Within r²SCAN, ScZrRuAu (P4mm, No. 99) (cell parameters taken from ScZrRuRh) is found to have a DOS within ~0.2 eV of E_F of 0.601 states/eV per atom, a directionally averaged bare plasma frequency of 5.027 eV, a basal-plane Drude plasma energy ħω_p of 4.731 eV, a Drude plasma frequency for light polarized along c of 5.571 eV, a bulk resistivity × MFP, directional mean of 10.82 10⁻¹⁶ Ω m² and a basal-plane resistivity scaling figure of merit (ρ_0λ) of 12.09 10⁻¹⁶ Ω m².
Within DFT-LDA, FeCo4Ge3 (P4/mmm) is found to have a DOS within ~0.2 eV of E_F of 1.032 states/eV per atom, a near-E_F spin polarization of -49.39 % and a maximum local spin moment of 2.688 μB.
Within HSE12s+SOC, MgVSi (P4/nmm, No. 129) (at p = 4 GPa) is found to have a DOS within ~0.2 eV of E_F of 0.422 states/eV per atom.
Within SCAN+rVV10, RuCo2Ni2 (R-3m, No. 166) ((0001) biaxial strain, ε = +0.8%) is found to have a DOS within ~0.2 eV of E_F of 1.120 states/eV per atom, a near-E_F spin polarization of -41.64 % and a maximum local spin moment of 1.925 μB.
Within DFT-LDA, ordered HgSe0.5Te0.5 (Pmmn, No. 59) (remark: doubtful) is found to have a DOS within ~0.2 eV of E_F of 0.491 states/eV per atom.
Within r²SCAN, LaAu3B (Pm-3m, No. 221) is found to have a DOS within ~0.2 eV of E_F of 0.421 states/eV per atom.
YAg4Al (F-43m) was studied in r²SCAN (remark: doubtful: the average over energy may be far from the value at the Fermi level itself, and can even change the other way), where its DOS within ~0.2 eV of E_F equals 0.185 states/eV per atom.
Within HISS, YGe3 (Cmcm, No. 63) ((010) biaxial strain, ε = +2.4%) is found to have a DOS within ~0.2 eV of E_F of 0.272 states/eV per atom, a ΔE vs. the undeformed cell of 12.73 meV/atom and an average in-plane stress (tensile positive) of 3.917 GPa.